Computed values

## ZrCp(NMe2)3 adsorbed on hydroxylated monoclinic HfO2(-111), with 2.3 terminal OH and 2.3 bridging OH per nm², molecular adsorption, coverage 0.76 nm⁻²
r2SCAN+rVV10 results
adsorbate charge state from Bader charge analysis (net charge, electron gain negative): 0.11 e
vacuum energy level shift on adsorption: -1.02 eV

## CNH adsorbed on Al/Co-terminated CoAl(110)
rev-vdW-DF2 results
sum of net atomic Bader charges over the adsorbate: -0.74 e
work function change upon adsorption at one adsorbate per 0.91 nm²: -0.47 eV
highest harmonic wavenumber of the adsorbate: 3423 cm⁻¹

## (2,4-dimethylpentadienyl)(ethylcyclopentadienyl)ruthenium adsorbed on bare TiN(100), molecular adsorption, coverage 0.86 nm⁻²
r2SCAN+rVV10 results
adsorbate charge state from Bader charge analysis (net charge, electron gain negative): -0.09 e
change in work function on adsorption (ΔΦ): -0.58 eV

## Si2Cl6 adsorbed on bare β-Ga2O3(010), coverage 0.73 per nm², intact
r2SCAN+rVV10 results
remark: partly dissociated, with a bond stretched by over 18%; the surface is metastable, as it has a lower form; at best metastable, as a reacted form is lower in r2SCAN+rVV10
adsorbate charge state from Bader charge analysis (net charge, electron gain negative): 0.37 e
vacuum energy level shift on adsorption: 0.54 eV

## tBuOH adsorbed on bare Ir(111), molecular adsorption, coverage 0.98 nm⁻²
r2SCAN+rVV10 results
adsorbate charge state from Bader charge analysis (net charge, electron gain negative): 0.09 e
change in work function on adsorption (ΔΦ): -1.29 eV

## cyclo[CCH(O)CH$_{2}$CH$_{2}$CHCH]* on Ru(10$\bar{1}$1)
rev-vdW-DF2 results
sum of net atomic Bader charges over the adsorbate: -0.98 e
work function change upon adsorption at one adsorbate per 0.93 nm²: -0.97 eV
highest harmonic wavenumber of the adsorbate: 2987 cm⁻¹

## EtCpH adsorbed on hydroxylated α-Al2O3(0001), with 15.3 bridging OH per nm², coverage 0.73 per nm², intact
r2SCAN+rVV10 results
adsorbate charge state from Bader charge analysis (net charge, electron gain negative): 0.03 e
vacuum energy level shift on adsorption: 0.00 eV

## N-precovered Rh(111) (6.0 N per nm²) with adsorbed NH$_{3}$, cell cross-section 1.01 nm^2
rev-vdW-DF2 results
remark: the layer has a lower arrangement that the search missed
sum of net atomic Bader charges over the adsorbate: 0.23 e
ΔΦ$_{ads}$: -0.91 eV
highest harmonic wavenumber of the adsorbate: 3431 cm⁻¹